## Sc2AlSnC (#123)
DFT-r2SCAN results
total DOS at the Fermi energy calculated with SOC: 0.49 per eV per atom

## CaLa3In12 (#123)
DFT-r2SCAN results
small-sphere absorption in water over the 400–700 nm range: 16 μm²/μm³
small-sphere absorption in water over the 700–1350 nm range: 2.9 μm²/μm³